DFT results

CaPd4In2Al (R-3m); DFT-r2SCAN; reflectivity at 450 nm: 35 %; reflectivity at 550 nm: 60 %; reflectivity at 633 nm: 69 %; reflectivity at 650 nm: 70 %
glaserite-type V₂HoK₃O₈; DFT-r2SCAN (remark: 4f levels left out); linear pressure coefficient of E_g: 8.4 meV/GPa; computed band-gap deformation potential dE_g/d ln V: -0.42 eV; computed direct-gap volume deformation potential a_V: -0.40 eV; B: 49.4 GPa
iron indium oxide (FeInO) (P4/mmm, #123); r2SCAN+rVV10; number of electrons in occupied 2p states per O atom: 5.1; centre of gravity of the occupied O 2p states with respect to the Fermi energy: -5.41 eV
AcMnGeO5 (C2/c); r2SCAN+U; average Bader volume of Mn: 8.4 Å3; average Bader volume of Ac: 20.7 Å3; average Bader volume of Ge: 7.9 Å3; average Bader volume of O: 13.9 Å3